Calculated properties

- amorphous gallium-zinc oxide (5:1 Ga:Zn), O atom (bonded to 2 Ga and 2 Zn; 2.44 Å from the defect) at an O vacancy holding two H (charge 0; as two H on metals; the missing O was bonded to 3 Ga; nearest metals Ga at 1.8 Å, Ga at 2.1 Å, Ga at 2.2 Å, Ga at 3.1 Å and Zn at 3.4 Å): r²SCAN (remark: such values missed their lab check; a learned potential made the glass) oxygen-17 quadrupolar coupling C_Q 4.20 MHz, electric-field-gradient (EFG) asymmetry η 0.29
- the gas-phase dissociation Zr(vinyl)4 → Zr(vinyl)3 + C2H3: CCSD(T)//ωB97X-D3(BJ) (remark: not checked against measurements) bond cleavage energy at 0 K 3.27 eV
- breaking of the Si-H bond of SiH$_3$-H by OH⁻ ions accompanied by N(CH$_3$)$_4$⁺ in aqueous solution, reactants plus 3 explicit H2O, preformed etchant complex conc. 1 M, associative mechanism: ωB97M-V/SMD//B3LYP-D4 (remark: this method missed its lab check; rough, as its top isn't a saddle) Gibbs free energy barrier at 25 °C (largest rise from the reactants or any preceding minimum) 45.1 kJ/mol, log10 of the pseudo-first-order Eyring rate constant per bond in s⁻¹ at 25 °C and 1 mol/L preassociated etchant 4.9
- SiO2 on the polar faces of Al0.25Ga0.75N, O atom (bonded to 1 Si at 1.60 Å and 1 Ga at 1.81 Å with an angle of 120°; 3.1 Å from the defect's centre; 0.9 Å into the amorphous SiO2 from the interface at the metal face (0001) of Al0.25Ga0.75N) at a Ga dangling bond (backed by three N) (charge 0; spin moment 1 μB; 0.5 Å into the Al0.25Ga0.75N from the interface at the metal face (0001) of Al0.25Ga0.75N) in a stack: HSE06 (remark: one small model of the interface) ground-state O partial charge from intrinsic atomic orbitals -0.87 e